Computed values

formula, symmetry, theory, result
Fe3CoPd2, P4/mmm, DFT (r2SCAN), C13 156.5 GPa; C33 247.6 GPa; C44 102.3 GPa; highest spin moment of any atom 3.337 Bohr magnetons; ν_VRH 0.316; longitudinal sound velocity vl (polycrystalline) 5.495 km s⁻¹
LiYSeTe, P3m1, DFT-PBEsol, C13 21.95 GPa; C33 52.26 GPa; C44 3.71 GPa; ν_VRH 0.363
tetragonal Ti₂Pt, I4/mmm, hybrid DFT (HSE06), C13 147.3 GPa; C33 215.6 GPa; C44 106.7 GPa; ν_VRH 0.310; longitudinal sound velocity vl (polycrystalline) 5.282 km s⁻¹; isotropic aggregate VS 2.770 km s⁻¹
trigonal RbAu₃Te₂, P-3m1, DFT-PBEsol, C13 13.51 GPa; C33 11.76 GPa; C44 15.28 GPa; ν_VRH 0.294; longitudinal sound velocity vl (polycrystalline) 1.662 km s⁻¹; isotropic aggregate VS 0.897 km s⁻¹
hexagonal LiZrNO, P-6m2, DFT (LDA), C13 67.11 GPa; C33 501.2 GPa; C44 98.58 GPa; ν_VRH 0.333
rhombohedral Y₂ZnTiO₆, R-3, DFT-PBEsol, C13 58.48 GPa; C33 154.8 GPa; C44 44.79 GPa; ν_VRH 0.323; longitudinal sound velocity vl (polycrystalline) 5.921 km s⁻¹; isotropic aggregate VS 3.026 km s⁻¹
CaSn2Te3, P-3m1, DFT-PBEsol, C13 34.42 GPa; C33 67.02 GPa; C44 41.56 GPa; ν_VRH 0.253; longitudinal sound velocity vl (polycrystalline) 3.701 km s⁻¹; isotropic aggregate VS 2.127 km s⁻¹
Ba2OPo, P4/nmm, DFT-PBEsol, C13 13.12 GPa; C33 69.90 GPa; C44 9.69 GPa; ν_VRH 0.304; longitudinal sound velocity vl (polycrystalline) 3.017 km s⁻¹; isotropic aggregate VS 1.600 km s⁻¹